First-principles data

- Cs2SrAs2O7 in C2/c: r²SCAN shifted to the HSE06 gap refractive index at long wavelengths 1.67, electronic permittivity 2.79, refractive index at 589 nm 1.69, birefringence at long wavelengths 0.038, birefringence at 589 nm 0.040, Abbe number 55
- K2MgMnCl6 in R-3m: r²SCAN+U+rVV10 shifted to the HSE06 gap refractive index at long wavelengths 1.68, electronic permittivity 2.81, refractive index at 589 nm 1.70, birefringence at long wavelengths 0.009, birefringence at 589 nm 0.009, Abbe number 47
- LiTl₂CuTe₂ in Ibam: r²SCAN+rVV10 energy above hull 50 meV/atom, cohesive energy 3.02 eV/atom, density 7.54 g/cm³, formation energy with spin-orbit coupling -0.396 eV/atom
- PdV₂O₆ in C2/m: DFT (r2SCAN) volume 11.1 Å³ per atom
- Sr2AgAuAs2 in P-6m2: r²SCAN+rVV10 electrons per atom (filled shells, Ag 4d) 9.8, band centre from the Fermi level (filled shells, Ag 4d) -5.57 eV, electrons per atom (filled shells, Au 5d) 9.7, band centre from the Fermi level (filled shells, Au 5d) -5.33 eV, electrons per atom (filled shells, As 4s) 1.8, band centre from the Fermi level (filled shells, As 4s) -11.43 eV
- Sc₄GeTe₂S in P2/m: DFT (r2SCAN) absorption of a small sphere in water (400 to 700 nm) 16 μm²/μm³, absorption of a small sphere in water (700 to 1350 nm) 8.4 μm²/μm³
- C2F4 in P21/c: r²SCAN+rVV10 shifted to the HSE06 gap refractive index at long wavelengths 1.48, electronic permittivity 2.19, refractive index at 589 nm 1.49, birefringence at long wavelengths 0.214, birefringence at 589 nm 0.231, Abbe number 54
- Fe₆CoSi in P4/mmm: DFT (r2SCAN) (remark: metallic, and in good metals electrons carry most of the heat) bulk over shear modulus 2.07, longitudinal sound speed 6.24 km/s, transverse sound speed 3.38 km/s, mean sound speed 3.78 km/s, Debye temperature 499 K, minimum lattice thermal conductivity 1.4 W/(m K)
- Cs2AgPuBr6 in Fm-3m: r²SCAN+rVV10 formation energy -1.72 eV per atom
- TaMnB in P-62m: DFT (r2SCAN) volume 10.9 Å³ per atom
- TaV₅Mo₂ in I4/mmm: DFT (r2SCAN) interband ε2 (3 eV) 22, interband ε2 (5 eV) 15
- La₂Rh₂Cd in P4/mbm: DFT (r2SCAN) interband ε2 (3 eV) 12, interband ε2 (5 eV) 7.7
- Li₄Cu₃AcF₁₂ in Im-3: r²SCAN+U formation energy -2.86 eV per atom
- Y₆Cu₅Ag in Cmmm: DFT (r2SCAN) colour CIELAB (L*) 69, colour CIELAB (a*) 4, colour CIELAB (b*) 6, colour CIELAB (C*) 7
- (NO₂)ClO₄ in C2/c: r²SCAN+rVV10 shifted to the HSE06 gap onset of direct absorption at 1 per μm 3.87 eV, theoretical onset above band gap 0.02 eV, onset of direct absorption at 10 per μm 3.95 eV, direct absorption at 589 nm 0.00 per μm, efficiency of an ideal solar cell 0.5 μm thick by direct absorption 0.1 %
- Na₃MnCr₃O₈ in R-3m: r²SCAN+U theoretical band gap 1.83 eV
- Y₄IrSe₂S in Imma: hybrid DFT (HSE06) theoretical band gap 0.00 eV
- Fe₇PtN₂ in Fm-3m: r²SCAN + SOC orbital moments (spins along a, Pt) 0.108 μB, orbital moments (spins along a, N) 0.002 μB
- La₃N₂ in R-3m: r²SCAN+rVV10 resistivity times mean free path along worst axis 28.2 ×10⁻¹⁶ Ω m²
- GaSnO₂ in R-3m: DFT (r2SCAN) permittivity at 633 nm (ε1) -7.5, permittivity at 633 nm (ε2) 1.2
- La₂Zn₃Ga₄Sn in P-4m2: DFT (r2SCAN) resistivity times mean free path along worst axis 61.4 ×10⁻¹⁶ Ω m²
- CoPt₃ in Cmmm: DFT (r2SCAN) interband ε2 (0.5 eV) 73, interband ε2 (0.75 eV) 56, interband ε2 (1 eV) 59, interband ε2 (1.25 eV) 47, interband ε2 (1.5 eV) 35, interband ε2 (2 eV) 23
- C₃H₆Cl₄N₃O₂P₃ in Cmc2₁: r²SCAN + SOC valence spin splitting 0.00 meV, conduction spin splitting 0.00 meV
- La₂Ni₃IrSi₄ in P-4m2: DFT (r2SCAN) plasma frequency 3.08 eV, rms Fermi velocity 3.56 ×10⁵ m/s, resistivity times mean free path 20.3 ×10⁻¹⁶ Ω m², lowest plasma frequency 2.02 eV, highest plasma frequency 3.49 eV, resistivity times mean free path along best axis 16.3 ×10⁻¹⁶ Ω m²